When the (202̄3) face of hexagonal MgTe (space group P6₄22) is calculated with r2SCAN+rVV10, the surface energy per unit area is 0.44 J m⁻².

We ran r2SCAN on the (210) face of orthorhombic YRuBeB (space group Pna2₁) (remark: may be polar) and found that its surface energy per unit area is 2.17 J m⁻².

When the (02-21) surface of Ga3Si2As3 (space group R3m) is calculated with r2SCAN (remark: may be polar), the surface energy per unit area is 0.94 J m⁻².

We ran r2SCAN on the (101̄2) face of hexagonal Ti₄SiC₃ (space group P6₃/mmc) and found that its surface energy per unit area is 2.48 J m⁻².

We ran r2SCAN on the (210) face of cubic Hf₃TaNi₂ (space group Fd3̄m) (spin-restricted) and found that its surface energy per unit area is 2.38 J m⁻².

When the (001) surface of ThV4O12 (space group Pbcn) is calculated with r2SCAN, the surface energy per unit area is 0.50 J m⁻².

We ran r2SCAN on the (010) face of monoclinic LaNdRhIrO₆ (space group Cm) and found that its surface energy per unit area is 1.58 J m⁻².

When the (105) face of orthorhombic KBeAlAsP (space group Imm2) is calculated with r2SCAN+rVV10 (remark: may be polar), the surface energy per unit area is 0.61 J m⁻².

We ran r2SCAN+rVV10 on the (011) surface of Tl2SrTiS4 (space group P21212) and found that its surface energy per unit area is 0.33 J m⁻².

We ran r2SCAN+rVV10 on the (100) surface of Sr3InAs3 (space group Pnma) and found that its surface energy per unit area is 0.57 J m⁻².

We ran r2SCAN on the (100) face of orthorhombic K₂TiMoN₄ (space group Pca2₁) and found that its surface energy per unit area is 1.55 J m⁻².

When the (211) face of orthorhombic (NO)(BF₄) (space group P2₁2₁2₁) is calculated with r2SCAN+rVV10, the surface energy per unit area is 0.26 J m⁻².

When the (211) surface of Na2Sn2S3 (space group I213) is calculated with r2SCAN, the surface energy per unit area is 0.33 J m⁻².

When the (111) face of tetragonal ScMgAl₂ (space group P4/mmm) is calculated with r2SCAN, the surface energy per unit area is 1.38 J m⁻².

We ran r2SCAN+U on the (20-1) surface of Pt2TiO6 (space group C2/m) and found that its surface energy per unit area is 1.13 J m⁻².

We ran r2SCAN on the (211) face of orthorhombic ThMnB₄ (space group Pbam) and found that its surface energy per unit area is 2.03 J m⁻².

We ran r2SCAN on the (331) face of cubic Ni₂BeSi (space group Fm3̄m) (spin-restricted) and found that its surface energy per unit area is 1.91 J m⁻².

We ran r2SCAN on the (100) face of monoclinic Cs₂Bi₂V₂WO₁₂ (space group C2/c) and found that its surface energy per unit area is 0.32 J m⁻².

Experimentally, GaP (zinc-blende, F-43m) has a surface energy of 1.9 J/m² ((110) face). When the (401) surface of GaP (space group Cm) is calculated with r2SCAN, the surface energy per unit area is 0.88 J m⁻².

We ran r2SCAN on the (100) face of monoclinic Li₂MgNiO₄ (space group P2/c) (spin-restricted) and found that its surface energy per unit area is 1.24 J m⁻².

We ran r2SCAN on the (112̄0) face of hexagonal InAlS₃ (space group P6₁) and found that its surface energy per unit area is 0.50 J m⁻².

We ran r2SCAN on the (110) surface of Sr4Ta3VO12 (space group C2/m) and found that its surface energy per unit area is 1.29 J m⁻².

When the (112̄0) face of rhombohedral TiSnO₃ (space group R3m) is calculated with r2SCAN, the surface energy per unit area is 0.60 J m⁻².

When the (111̄) face of monoclinic ordered ZnSnAs₁.₅P₀.₅ (space group C2) is calculated with r2SCAN+rVV10, the surface energy per unit area is 0.83 J m⁻².